Calculated properties

PBE0-D3(BJ)//ωB97X-D3(BJ) run on reaction CF2BrCF2Br(g) → 2 CF2Br(g), parent molecule: 1,2-dibromotetrafluoroethane (remark: not checked against measurements) finished: bond strength (BDE, 0 K) = 3.48 eV
PBE0-D3(BJ)//ωB97X-D3(BJ) run on cleavage of the Mo(CO)3(PH3)–CO bond in gas-phase Mo(CO)4(PH3) (remark: not checked against measurements) finished: bond strength (BDE, 0 K) = 1.74 eV